Simulation summary

formula	case	method	remark	result
the reaction CHC* + O* → C2* + OH* on Ir(211)	-	harmonic transition-state theory on r2SCAN+rVV10//rev-vdW-DF2	the same calculation in rev-vdW-DF2 missed its lab check on barriers	log10 k_fwd (s⁻¹ per site, unit coverages) at 200 °C -10.5; log10 k_fwd (s⁻¹ per site, unit coverages) at 300 °C -6.4; log10 k_fwd (s⁻¹ per site, unit coverages) at 400 °C -3.4; log10 of the site-normalized backward rate constant in s⁻¹ at unit coverages, 300 °C -3.1
the reaction Ru(acac)3* → Ru(CH3C(O)CHC(CH2)O)(acac)2* + H* on Ru(0001) precovered with 5.0 O per nm²	1.59 nm² cell, acac: acetylacetonate	harmonic transition-state theory on r2SCAN+rVV10//rev-vdW-DF2	the same calculation in rev-vdW-DF2 missed its lab check on clean surfaces' barriers; may be too fast, as any rise to the separated fragments isn't counted	200 °C forward rate constant, log10(k/s⁻¹) 11.9; 300 °C forward rate constant, log10(k/s⁻¹) 12.0; 400 °C forward rate constant, log10(k/s⁻¹) 12.1
surface reaction CH3C(CH)CH_ads → CH3CCH_ads + CH_ads over W(110)	-	harmonic transition-state theory on rev-vdW-DF2	this method missed its lab check on barriers	200 °C forward rate constant, log10(k/s⁻¹) 11.6; 300 °C forward rate constant, log10(k/s⁻¹) 11.8; 400 °C forward rate constant, log10(k/s⁻¹) 12.0; log10 of the site-normalized backward rate constant in s⁻¹ at unit coverages, 300 °C -2.4
reaction cyclo[CH2CH2CHCHCH]* → CpH* + H* on Si-terminated HfSi(210) (axes b < c < a)	-	harmonic transition-state theory on optB88-vdW//rev-vdW-DF2	the same calculation in rev-vdW-DF2 missed its lab check on barriers	200 °C forward rate constant, log10(k/s⁻¹) 7.6; 300 °C forward rate constant, log10(k/s⁻¹) 8.6; 400 °C forward rate constant, log10(k/s⁻¹) 9.3; log10 of the site-normalized backward rate constant in s⁻¹ at unit coverages, 300 °C 8.4
the reaction Mo(NH2)F6* → MoF6* + NH2* on Mo/N-terminated β-Mo2N(001)	-	harmonic transition-state theory on RPBE//rev-vdW-DF2	the barrier may be too low, as DFT didn't follow the whole path	200 °C forward rate constant, log10(k/s⁻¹) 10.8; 300 °C forward rate constant, log10(k/s⁻¹) 11.3; 400 °C forward rate constant, log10(k/s⁻¹) 11.7; log10 of the site-normalized backward rate constant in s⁻¹ at unit coverages, 300 °C 7.8
AlHCl* → AlCl* + H* on Al/Ir-terminated IrAl(110)	-	harmonic transition-state theory on rev-vdW-DF2	this method missed its lab check on barriers; a bond is so stretched that an adsorbate may be little more than its pieces	200 °C forward rate constant, log10(k/s⁻¹) 12.2; 300 °C forward rate constant, log10(k/s⁻¹) 12.4; 400 °C forward rate constant, log10(k/s⁻¹) 12.5
CH2CH* dissociation into CH2* and CH* on the Al/Co-terminated CoAl(110) surface	-	harmonic transition-state theory on r2SCAN+rVV10//rev-vdW-DF2	the same calculation in rev-vdW-DF2 missed its lab check on barriers; the slab's lower magnetic state isn't used	200 °C forward rate constant, log10(k/s⁻¹) 0.1; 300 °C forward rate constant, log10(k/s⁻¹) 2.4; 400 °C forward rate constant, log10(k/s⁻¹) 4.1; log10 of the site-normalized backward rate constant in s⁻¹ at unit coverages, 300 °C 0.8
decomposition of adsorbed Al(CH3CH(CH2)CH3)3Cl to adsorbed Al(CH3CH(CH2)CH3)2Cl and adsorbed CH3CH(CH2)CH3 on Al3Ta(110) with Al termination	-	harmonic transition-state theory on r2SCAN+rVV10//rev-vdW-DF2	the same calculation in rev-vdW-DF2 missed its lab check on barriers; an earlier saddle may be higher; only an estimate, as no saddle converged; further bonds break past the saddle	200 °C forward rate constant, log10(k/s⁻¹) 7.1; 300 °C forward rate constant, log10(k/s⁻¹) 8.1; 400 °C forward rate constant, log10(k/s⁻¹) 8.9
AlF3* → AlF2* + F* on Al/Ni-terminated NiAl(110)	-	harmonic transition-state theory on optB88-vdW//rev-vdW-DF2	the same calculation in rev-vdW-DF2 missed its lab check on barriers; no saddle was found on the path	200 °C forward rate constant, log10(k/s⁻¹) 6.5; 300 °C forward rate constant, log10(k/s⁻¹) 8.0; 400 °C forward rate constant, log10(k/s⁻¹) 9.0; log10 of the site-normalized backward rate constant in s⁻¹ at unit coverages, 300 °C 13.1; reactive sticking coefficient at 300 °C (log10) 0.0
splitting of adsorbed CH2NH into adsorbed CH2N and one hydrogen adatom on the silicon-terminated (10-11) plane of hexagonal MoSi2	-	harmonic transition-state theory on r2SCAN+rVV10//rev-vdW-DF2	the same calculation in rev-vdW-DF2 missed its lab check on barriers	200 °C forward rate constant, log10(k/s⁻¹) 0.9; 300 °C forward rate constant, log10(k/s⁻¹) 3.2; 400 °C forward rate constant, log10(k/s⁻¹) 4.8; log10 of the site-normalized backward rate constant in s⁻¹ at unit coverages, 300 °C 3.2; reactive sticking coefficient at 300 °C (log10) 0.0
splitting of adsorbed C2 into 2 adsorbed carbon atoms on the (321) surface of molybdenum	-	harmonic transition-state theory on r2SCAN+rVV10//rev-vdW-DF2	the same calculation in rev-vdW-DF2 missed its lab check on barriers	200 °C forward rate constant, log10(k/s⁻¹) -4.8; 300 °C forward rate constant, log10(k/s⁻¹) -1.6; 400 °C forward rate constant, log10(k/s⁻¹) 0.6; log10 of the site-normalized backward rate constant in s⁻¹ at unit coverages, 300 °C 1.1
removal of the CH3C(O)CHC(CH2)O ligand from adsorbed Rh(CH3C(O)CHC(CH2)O) on Rh(211) to form Rh* + CH3C(O)CHC(CH2)O*	-	harmonic transition-state theory on rev-vdW-DF2	this method missed its lab check on barriers; the barrier may be far too high, as the path may not begin at the reactant's lowest pose	200 °C forward rate constant, log10(k/s⁻¹) 2.0; 300 °C forward rate constant, log10(k/s⁻¹) 4.0; 400 °C forward rate constant, log10(k/s⁻¹) 5.3; log10 of the site-normalized backward rate constant in s⁻¹ at unit coverages, 300 °C 7.0
reaction Co(tmeda)Cl2* + SiH3* → Co(tmeda)Cl* + SiH3Cl* on Co/Si-terminated CoSi(100)	tmeda: tetramethylethylenediamine	harmonic transition-state theory on rev-vdW-DF2	this method missed its lab check on barriers; the barrier may be far too high, as the path may not begin at the reactant's lowest pose	log10 k_fwd (s⁻¹ per site, unit coverages) at 200 °C 6.3; log10 k_fwd (s⁻¹ per site, unit coverages) at 300 °C 7.6; log10 k_fwd (s⁻¹ per site, unit coverages) at 400 °C 8.4; log10 of the site-normalized backward rate constant in s⁻¹ at unit coverages, 300 °C 9.8
surface decomposition of SiHCl3* to SiHCl2* + Cl* on the Si termination of NbSi2(10-12)	-	harmonic transition-state theory on rev-vdW-DF2	this method missed its lab check on barriers; the path may rise further; only an estimate, as no saddle converged	200 °C forward rate constant, log10(k/s⁻¹) 11.6; 300 °C forward rate constant, log10(k/s⁻¹) 11.7; 400 °C forward rate constant, log10(k/s⁻¹) 11.7; log10 of the site-normalized backward rate constant in s⁻¹ at unit coverages, 300 °C 2.6; reactive sticking coefficient at 300 °C (log10) -1.2
the reaction Hf(NH2)I2* → HfI2* + NH2* on Hf/N-terminated HfN(100)	-	harmonic transition-state theory on optB88-vdW//rev-vdW-DF2	the same calculation in rev-vdW-DF2 missed its lab check on barriers	200 °C forward rate constant, log10(k/s⁻¹) 1.7; 300 °C forward rate constant, log10(k/s⁻¹) 3.6; 400 °C forward rate constant, log10(k/s⁻¹) 5.0
reaction C2H6* → 2 CH3* on Si-terminated C49-TiSi2(021) (axes a < c < b)	-	harmonic transition-state theory on r2SCAN+rVV10//rev-vdW-DF2	the same calculation in rev-vdW-DF2 missed its lab check on barriers	200 °C forward rate constant, log10(k/s⁻¹) -9.6; 300 °C forward rate constant, log10(k/s⁻¹) -5.8; 400 °C forward rate constant, log10(k/s⁻¹) -3.1; log10 of the site-normalized backward rate constant in s⁻¹ at unit coverages, 300 °C -15.4; reactive sticking coefficient at 300 °C (log10) -17.9
CH2C(CH)CCH* ⟶ CH2C(C)CCH* + H* dissociation on the mixed Ru/Si-terminated (110) facet of RuSi (CsCl type)	-	harmonic transition-state theory on rev-vdW-DF2	this method missed its lab check on barriers; the surface itself rearranges	200 °C forward rate constant, log10(k/s⁻¹) 3.6; 300 °C forward rate constant, log10(k/s⁻¹) 5.4; 400 °C forward rate constant, log10(k/s⁻¹) 6.6; log10 of the site-normalized backward rate constant in s⁻¹ at unit coverages, 300 °C 9.4
surface step Si3H8* + Cl* → SiH3SiH2SiH2* + HCl* on the Ni/Si-terminated (111) face of NiSi	-	harmonic transition-state theory on r2SCAN+rVV10//rev-vdW-DF2	the same calculation in rev-vdW-DF2 missed its lab check on barriers	log10 k_fwd (s⁻¹ per site, unit coverages) at 200 °C -1.3; log10 k_fwd (s⁻¹ per site, unit coverages) at 300 °C 1.0; log10 k_fwd (s⁻¹ per site, unit coverages) at 400 °C 2.6; log10 of the site-normalized backward rate constant in s⁻¹ at unit coverages, 300 °C 7.1
the reaction CHNH2* → NH2* + CH* on N-terminated ε-TaN(10-11)	-	harmonic transition-state theory on optB88-vdW//rev-vdW-DF2	the same calculation in rev-vdW-DF2 missed its lab check on barriers	200 °C forward rate constant, log10(k/s⁻¹) 9.7; 300 °C forward rate constant, log10(k/s⁻¹) 10.3; 400 °C forward rate constant, log10(k/s⁻¹) 10.8; log10 of the site-normalized backward rate constant in s⁻¹ at unit coverages, 300 °C -4.4
CH3CCHCCH2* dissociation into CH3CCH* and CH2C* on the Al/Rh-terminated RhAl(110) surface	-	harmonic transition-state theory on RPBE//rev-vdW-DF2	the barrier may be too low, as DFT didn't follow the whole path	200 °C forward rate constant, log10(k/s⁻¹) 1.5; 300 °C forward rate constant, log10(k/s⁻¹) 3.6; 400 °C forward rate constant, log10(k/s⁻¹) 5.1; log10 of the site-normalized backward rate constant in s⁻¹ at unit coverages, 300 °C 2.8
CHCN* → CH* + CN* on Si-terminated NiSi2(111)	-	harmonic transition-state theory on RPBE//rev-vdW-DF2	-	200 °C forward rate constant, log10(k/s⁻¹) -5.8; 300 °C forward rate constant, log10(k/s⁻¹) -2.5; 400 °C forward rate constant, log10(k/s⁻¹) -0.2; log10 of the site-normalized backward rate constant in s⁻¹ at unit coverages, 300 °C 2.2
the reaction AlH2(CH3CH(CH3)O)* → AlH(CH3CH(CH3)O)* + H* on Al-terminated γ-TiAl(110)	-	harmonic transition-state theory on r2SCAN+rVV10//rev-vdW-DF2	the same calculation in rev-vdW-DF2 missed its lab check on barriers; the saddle has no imaginary mode on a rigid slab; the slab's lower magnetic state isn't used	200 °C forward rate constant, log10(k/s⁻¹) 12.5; 300 °C forward rate constant, log10(k/s⁻¹) 12.5; 400 °C forward rate constant, log10(k/s⁻¹) 12.5; log10 of the site-normalized backward rate constant in s⁻¹ at unit coverages, 300 °C 7.9; reactive sticking coefficient at 300 °C (log10) 0.0
formation of Al(CH3CH(CH2)CH3)(Me-amd)* and CH3CH(CH2)CH3* from the surface-bound amidinate complex Al(CH3CH(CH2)CH3)2(Me-amd) on the Al/Sc-terminated (111) facet of Al3Sc	Me-amd: N,N'-dimethylacetamidinate	harmonic transition-state theory on rev-vdW-DF2	this method missed its lab check on barriers	200 °C forward rate constant, log10(k/s⁻¹) 5.5; 300 °C forward rate constant, log10(k/s⁻¹) 6.7; 400 °C forward rate constant, log10(k/s⁻¹) 7.5; log10 of the site-normalized backward rate constant in s⁻¹ at unit coverages, 300 °C 1.6; reactive sticking coefficient at 300 °C (log10) -1.1
CH2CHCHCH* → CHCHCHCH* + H* on N/Ti-terminated TiN(100)	-	harmonic transition-state theory on RPBE//rev-vdW-DF2	-	200 °C forward rate constant, log10(k/s⁻¹) -1.4; 300 °C forward rate constant, log10(k/s⁻¹) 1.0; 400 °C forward rate constant, log10(k/s⁻¹) 2.7; log10 of the site-normalized backward rate constant in s⁻¹ at unit coverages, 300 °C 8.1